DFT results

[HSEsol] berndtite (SnS2) (space group #164), free-standing 2D crystal, 1 monolayer: valence band maximum below the vacuum level = 7.38 eV; vs expt.: SnS2 (P-3m1): ionisation energy 6.44 eV (single crystal, 300 K, slight surface contamination, possible band bending, XPS)
[DFT (PBEsol)] SrCaW2O8 (space group #82) (remark: doubtful): electron effective mass = 2.98 mₑ
[r2SCAN meta-GGA] TiH2, (111) film, about 8 Å thick: electronic DOS in a window of about ±0.2 eV centered on the Fermi energy = 0.640 states/eV per atom
[HSE06@PBE] (11-20) CsAsF6 surface (space group #148), 3.7-Å-thick slab: valence band maximum below the vacuum level = 10.83 eV